Crystal; Space group; Functional; Conduction-band effective mass [m0]
C6H16B2Cl4N2; P-1; r²SCAN+D3(BJ); 1.06